r²SCAN+rVV10 run on triclinic C24H30Cd2N2O10 in P-1 finished: elastic constant (C11) = 30.2 GPa, elastic constant (C12) = 16.5 GPa, elastic constant (C13) = 18.7 GPa, elastic constant (C22) = 30.9 GPa, elastic constant (C23) = 13.5 GPa, elastic constant (C33) = 32.1 GPa
r²SCAN+rVV10 run on monoclinic Ba2SiSe5 in Cm finished: elastic constant (C11) = 51.4 GPa, elastic constant (C12) = 24.0 GPa, elastic constant (C13) = 25.1 GPa, elastic constant (C22) = 72.0 GPa, elastic constant (C23) = 12.7 GPa, elastic constant (C33) = 49.4 GPa
r2SCAN run on cubic TiRuIrGa in F-43m finished: elastic constant (C11) = 421 GPa, elastic constant (C12) = 163 GPa, elastic constant (C44) = 138 GPa
r2SCAN run on low clinoenstatite MgSiO3 finished: elastic constant (C11) = 256 GPa, elastic constant (C12) = 83.9 GPa, elastic constant (C13) = 76.6 GPa, elastic constant (C22) = 185 GPa, elastic constant (C23) = 56.2 GPa, elastic constant (C33) = 206 GPa